Simulation summary

Calculations on a (110)-oriented Mn3Ni4Sb3 surface in Imm2 with RPBE (remark: on the Ni side of (110), nearest to Mn and Ni) yield a barrier to splitting gaseous CO in RPBE of 0.74 eV, a barrier to splitting adsorbed CO in RPBE of 2.18 eV, a transition-state energy for splitting CO in RPBE of 0.74 eV and an energy of CO's fragments side by side in RPBE of -0.03 eV.